Simulation summary

SnTi2S3Se3 (P3m1, no. 156) by rVV10 (remark: without LO-TO splitting) -> highest zone-center phonon frequency 347 cm-1